Simulation summary

crystal	system	method	remark	result
amorphous In-Zn oxide (In:Zn = 1:5)	Zn atom (bonded to 3 O; to 4 O without the defect; 2.21 Å from the defect) at an O vacancy (charge 0; the missing O was bonded to 1 In and 3 Zn; nearest metals Zn at 1.7 Å, In at 1.8 Å, Zn at 2.1 Å, Zn at 2.2 Å and Zn at 3.2 Å)	HSE06 on r2SCAN geometries	such values missed their lab check; a learned potential made the glass; includes a lasting rearrangement of the glass	nuclear quadrupole coupling constant C_Q of ⁶⁷Zn 34.7 MHz
amorphous Ga-Zn oxide (Ga:Zn = 1:2)	Zn atom (bonded to 4 O; 2.44 Å from the defect) at interstitial H (charge -1; as a hydroxyl; nearest metals Ga at 2.3 Å, Zn at 2.4 Å, Zn at 2.6 Å, Zn at 2.7 Å and Zn at 3.0 Å)	HSE06 on r2SCAN geometries	such values missed their lab check; a learned potential made the glass; metals trap two of the electrons, and in HSE06 such forms are almost never as stable as charge +1; includes a lasting rearrangement of the glass	nuclear quadrupole coupling constant C_Q of ⁶⁷Zn -24.9 MHz
amorphous In-Zn oxide (In:Zn = 1:3)	Zn atom (neighbours O at 2.03, 2.04, 2.18 and 2.44 Å; H at 1.63 Å; nearest metal Zn at 3.00 Å; 1.63 Å from the defect) at two interstitial H from a split H2 (charge 0; as one H on metal and a hydroxyl; the metals nearest to either H are Zn at 1.6 Å, Zn at 2.3 Å, Zn at 2.4 Å, Zn at 2.4 Å and Zn at 2.6 Å)	r2SCAN meta-GGA	such values missed their lab check; a learned potential made the glass	nuclear quadrupole coupling constant C_Q of ⁶⁷Zn -26.2 MHz; asymmetry parameter of the nuclear quadrupole interaction 0.86